DFT results

## CsSbSc₂Te₂ (No. 164)
r²SCAN results
volume per atom: 32.3 Å³/atom